Simulation summary

amorphous In-Zn oxide (In:Zn = 1:5), Zn atom (bonded to 4 O; 1.91 Å from the defect) at an O vacancy holding one H (charge +1; as H on metal; the missing O was bonded to 4 Zn; nearest metals Zn at 1.9 Å, Zn at 2.0 Å, Zn at 2.0 Å, Zn at 2.8 Å and Zn at 3.1 Å) | DFT-r2SCAN (remark: such values missed their lab check; a learned potential made the glass; the sign means little, as η is near 1) | ⁶⁷Zn NMR quadrupolar coupling parameter C_Q: 15.4 MHz | quadrupolar asymmetry parameter η_Q: 0.94
non-crystalline HfO2 with 6.7 surface OH groups per square nanometer, reaction O-H* + WCl5 → O-WCl4* + HCl, 1.19 nm² slab cell, gas phase at 10 Pa | transition-state theory on r2SCAN+rVV10 (remark: this method missed its lab check on sticking probabilities; a higher saddle may lie on the way; includes a rearrangement of the surface; one patch of a glass that a learned potential made; other bonds change too; the saddle may be that of another motion; with estimated vibrations) | k_B T² d ln k/dT for the reaction from the adsorbed state at 250 °C: 0.94 eV | log10(A / s⁻¹) for the reaction from the adsorbed state at 250 °C: 11.9 | log10 of the surface reaction rate constant relative to the adsorbed state, k in s⁻¹, T = 250 °C: 2.8
gaseous OsCp⁺, singlet, cation of: (cyclopentadienyl)osmium | ωB97X-D3(BJ) | ZPE: 2.336 eV
gaseous HfF3(thf), name: trifluoro(tetrahydrofuran)hafnium | ωB97M-V//ωB97X-D3(BJ) (remark: not checked against measurements) | adiabatic electron affinity: 0.53 eV
monoclinic ZrO2 (#14), oxygen monovacancy adjacent to an interstitial hydrogen atom, minimum-energy configuration at every charge state | DFT-HSE06 (remark: not checked against measurements) | formation energy relative to the unstrained crystal at -1.5% hydrostatic volume strain, charge -1, Fermi energy at the valence band edge: 26 meV | formation energy relative to the unstrained crystal at +1.5% hydrostatic volume strain, charge -1, Fermi energy at the valence band edge: -8 meV | E_form(ε_biax = -2%) − E_form(ε_biax = 0), (001) plane, q = -1, E_F = E_V: 197 meV | E_form(ε_biax = +2%) − E_form(ε_biax = 0), (001) plane, q = -1, E_F = E_V: -158 meV | formation energy change ΔE_form at the VBM for defect charge -1 (uniaxial stress ∥ [100], -1% strain): 72 meV | formation energy change ΔE_form at the VBM for defect charge -1 (uniaxial stress ∥ [100], +1% strain): -71 meV
surface dissociation step SiH3N(CH3)2* + * → SiH2N(CH3)2* + H* on Co/Si-terminated CoSi(100) | harmonic transition-state theory on RPBE//rev-vdW-DF2 (remark: it probably has a faster way to split) | log10 k_f(200 °C) in s⁻¹: 12.7 | log10 k_f(300 °C) in s⁻¹: 12.8 | log10 k_f(400 °C) in s⁻¹: 12.9 | log10 of the reverse rate constant in s⁻¹ at 300 °C, per site at unit coverages: 11.6 | log10 of the reaction probability per gas-surface collision at 300 °C: 0.0
the aqueous equilibrium [ZrCl(OH)3(H2O)2] ⇌ [ZrCl(OH)4(H2O)]⁻ + H⁺ | PBE0-D3(BJ)/SMD//B3LYP-D4 with no outer waters and a literature proton hydration energy (remark: the same calculation in ωB97M-V/SMD missed its lab check; the method's mean absolute error on like measurements is 4.1 log units) | −log K_a at 25 °C: 9.1
regular Al–O bond near the interface between amorphous InGaZn4O7 and amorphous Al2O3 on top of it, 2.9 Å into the amorphous Al2O3 from interface 1, total charge 0, reaction: Al-O + H2O → Al-OH + H-O | DFT-HSE06 (remark: one path at one site in one model; the bonds that change differ from those named; more than one step, with one saddle converged; not checked against measurements) | transition-state energy, E_TS, with the bare neutral site and H2O in the gas phase as the energy zero: 1.69 eV
O at the coincidence interface of Rh(111) with Ti(0001), most stable interstitial site, one solute atom per 1.00 nm², matched at 16:13 surface cells, rotated by 13.9°, Ti strained by 1.6% and 1.6% | DFT-r2SCAN (remark: not checked against measurements; an idealized interface, with no sites tried inside the Ti; a lower structure may exist) | ΔE_seg from a bulk Rh interstitial site (negative = attractive): -5.73 eV
the reaction SiClCH3* → CH3* + SiCl* on Si-terminated CoSi2(111) | rev-vdW-DF2 | carbon-silicon distance in the activated complex (bond being broken): 2.31 Å | magnitude of the imaginary frequency at the transition state in the rigid-slab approximation: 262 cm⁻¹ | transition-state net Bader charge of the adsorbate: -0.21 e | zero-point energy correction to the forward activation energy: -0.05 eV
Si, substitutional zinc adjacent to an interstitial fluorine atom, charge +1, spin 1, about Cs symmetry, nucleus: F with 1 Si at 1.64 Å and 1 Zn at 2.09 Å, part of the defect, 3.1 Å from the atom with the most spin | DFT-HSE06 (remark: the ground state is unsure; not fully relaxed; sensitive to the k-mesh) | N↑ − N↓ in the atom's Voronoi cell: 0.030 electrons | p-orbital spin population in the atom's PAW sphere: 0.009 electrons
wurtzite AlN co-doped with Zn (12.5% of cation sites) and Ti (12.5% of cation sites), zero stress, one Al36Zn6Ti6N48 SQS supercell, coherent switching path through the planar layered-hexagonal structure | DFT-PBEsol (remark: the same calculation in r2SCAN+rVV10 missed its lab check; real films switch at far lower fields) | intrinsic coercive field from the maximum slope of the switching path, forward: 17.9 MV/cm | backward-switching intrinsic E_c, from the steepest gradient of the energy–polarization path: 18.1 MV/cm